Q: What does GGA-PBEsol give for OsAsP [P2/m] (superlattice with 1/1 periodicity) (remark: doubtful)?
A: The static dielectric constant is 32.2.

Task: estimate the GGA-PBEsol result for NaAgCl2 [P4/mmm] (superlattice with 1/1 periodicity).
Answer: static dielectric constant 9.7

Task: estimate the BLYP result for rock-salt AgCl [Fm-3m].
Answer: static dielectric constant 19.6
In experiments on AgCl (Fm-3m), the static permittivity is 12.3 (at 2 MHz).

Task: estimate the GGA-PBE result for BaSrCa2N2Cl2 [R3m] (superlattice with 1/1 periodicity).
Answer: static dielectric constant 18.1

Q: What does PBE+D3(BJ) give for WS2 [P63/mmc]?
A: The static dielectric constant is 11.6.

Q: What does GGA-PBE give for KNaTaNbO6 [R3] (1 + 1 superlattice)?
A: The static dielectric constant is 78.8.

Task: estimate the GGA-PBEsol result for LaTeF [P6_3mc].
Answer: static dielectric constant 15.2

Q: What does PBE+D3(BJ) give for WSSe [P-6m2] (remark: doubtful)?
A: The static dielectric constant is 12.7.

Task: estimate the GGA-PBEsol result for CaPbCl4 [R-3m] (superlattice with 1/1 periodicity).
Answer: static dielectric constant 16.7

Q: What does GGA-PBEsol give for TiGeO4 [I-4m2] (superlattice with 1/1 periodicity)?
A: The static dielectric constant is 16.9.

Task: estimate the GGA-PBEsol result for Li6O2BrCl [P4/mmm] (superlattice with 1/1 periodicity).
Answer: static dielectric constant 13.5

Task: estimate the PBE+D3(BJ) result for CsNaTe [P4/nmm].
Answer: static dielectric constant 8.1